{"formula": "Bi2Sb2Se3Te3", "sg": "Pm, #6", "xc": "r²SCAN+D4", "hole effective mass (harmonic mean over directions) [m_e]": 0.126}
{"formula": "CaTe2", "sg": "Pa-3, #205", "xc": "DFT (PBEsol)", "hole effective mass (harmonic mean over directions) [m_e]": 0.841}
{"formula": "MgGeSi2O6", "sg": "R3, #146", "case": "nanosheet, 1 layer thick", "xc": "DFT (LDA)", "remark": "doubtful", "hole effective mass (harmonic mean over directions) [m_e]": 8.927}
{"formula": "V2WO8", "sg": "P2", "xc": "DFT (PBEsol)", "remark": "doubtful: it relaxed to a cell whose proportions differ from the given one's by over 8%", "hole effective mass (harmonic mean over directions) [m_e]": 1.988}
{"formula": "HfSnS4", "sg": "Imma, #74", "xc": "LAK", "hole effective mass (harmonic mean over directions) [m_e]": 0.781}
{"formula": "Sb2Te3", "sg": "R-3m, #166", "case": "nanosheet, 2L", "xc": "PBE+D3(BJ)", "hole effective mass (harmonic mean over directions) [m_e]": 0.132}
{"formula": "LaScBr4Cl2", "sg": "Pm, #6", "xc": "DFT (PBEsol)", "remark": "doubtful", "hole effective mass (harmonic mean over directions) [m_e]": 1.647}
{"formula": "SbPO4", "sg": "P2_1/m, #11", "xc": "PBE+D4", "hole effective mass (harmonic mean over directions) [m_e]": 0.812}